tetragonal FeNiRh6 (space group P4/mmm) | DFT (r2SCAN) | plasma frequency: 6.07 eV | r.m.s. Fermi speed: 4.36 ×10⁵ m/s | electrical resistivity times electron MFP: 6.49 ×10⁻¹⁶ Ω m² | minimum plasma energy ħω_p: 5.82 eV | largest principal plasma frequency: 6.19 eV | ρ_0λ along the best axis: 6.34 ×10⁻¹⁶ Ω m²